When a complex of a Sc dopant on a Si site and a F dopant on a C site in 4H-SiC (P6_3mc) (4H polytype, charge -1, spin 1/2, on the hexagonal site of Si and the quasi-cubic site of C, about Cs symmetry, nucleus: C with 4 Si at 1.88 to 1.94 Å, 3.46 Å from the atom with the most spin, mean of 2 alike) is calculated with r²SCAN on HSE06 geometries, the spin density integrated over the atom's Voronoi cell is 0.046 electrons.